First-principles data

We ran r2SCAN+rVV10 on rock-salt gallium nitride and found that its hole mass in the heaviest direction is 0.62 mₑ, its holes' distance to the next band at their edge is 2.31 eV, its electrons' least distance to the next band, among the states near their edge is 5.00 eV, its holes' least distance to the next band, among the states near their edge is 0.95 eV and its limited density-of-states mass of the electrons is 0.54 mₑ. In experiments on GaN (zincblende, wurtzite), the hole mass is 0.6 m_e (300 K).
When LiMg2In3 intermetallic [Pmma, No. 51] is calculated with GGA-PBEsol, the density is 5.15 g/cm³ and the states at Fermi level is 0.34 per eV per atom.